Calculated properties

Compound  Symmetry  System  lab value  Method  Result
strontianite (SrCO3)  -  -  density 3.7 g/cm³ (288 to 298 K)  PBE  density ρ 3.65 g cm⁻³; energy relative to competing phases -391 meV/atom; E_coh 6.06 eV/atom
Cr2NiSb3  No. 155  -  -  r²SCAN  density ρ 7.43 g cm⁻³; energy relative to competing phases 51 meV/atom; E_coh 3.34 eV/atom; electronic DOS g(E_F) 0.34 per eV per atom
CsCo(SO4)2  No. 2  -  -  r2SCAN+U  density ρ 3.52 g cm⁻³; energy relative to competing phases 2 meV/atom
Na2PdGeO4  P4/nmm  no spin  -  r²SCAN  density ρ 4.05 g cm⁻³; E_coh 4.18 eV/atom